Computed values

L12 ScPt3 was studied in PBEsol, where its theoretical density equals 16.95 g/cm³, its avg. NN distance r_NN equals 2.795 angstrom, its lattice parameter along the a axis equals 3.953 angstrom and its average distance from the Sc site to its 12 nearest neighbors equals 2.795 angstrom. When it is measured, a = 3.954 Å (Cu3Au type).

Zr2Mo5CrN8 (P2/m, No. 10) was studied in SCAN, where its density of electronic states g(E) within roughly 0.4 eV on either side of the Fermi level equals 0.446 states/eV per atom.